Simulation summary

When Rb₃CuCl₅ (C2/c) is calculated with r2SCAN+rVV10, the volume is 29.0 Å³ per atom. When Cr2B (I4/mcm) is calculated with DFT (PBE), the density is 6.77 g/cm³, the energy above competing phases is 1 meV/atom, the cohesive energy is 5.21 eV/atom and the states at Fermi level is 0.88 per eV per atom. In the lab, Cr2B (I4/mcm) shows a density of 6.53 g/cm³ (tetragonal). When Ti2InC (P63/mmc) is calculated with r2SCAN+rVV10, the shear modulus is 109 GPa and the Young's modulus is 260 GPa. When LiCoP₂O₇ (P2₁) (element: Li) is calculated with r2SCAN+U, the energy above rivals once emptied of Li is 127 meV per atom. We ran DFT (PBEsol) on TaNbN (Pmn2₁) and found that its density is 12.14 g/cm³ and its states at Fermi level is 0.44 per eV per atom. We ran r2SCAN meta-GGA on PaCo₂Be₂ (I4/mmm) and found that its net moment is 0.00 μB per atom. When TlCaI₃ (R3c) is calculated with DFT (PBE), the theoretical least direct gap is 3.73 eV. When InTaS₃I (Pca2₁) is calculated with r2SCAN+rVV10 (remark: the magnetic order is undecided), the largest atomic moment is 0.29 μB, the magnetisation is 0.04 T and the size of the spin polarisation at Fermi level is 56 %. When CsMoBr₃ (C2/c) is calculated with r2SCAN+U, the density is 4.31 g/cm³ and the energy above competing phases is 101 meV/atom. When CdI2-type GeI₂ is calculated with r2SCAN+D4, the density is 4.99 g/cm³ and the energy above competing phases is -27 meV/atom. We ran r2SCAN meta-GGA on In₂O₂(CN₂) (P2/m) and found that its energy of formation is -0.75 eV per atom. When Tl₃ScF₆ (Fm-3m) is calculated with r2SCAN0, the volume is 19.5 Å³ per atom.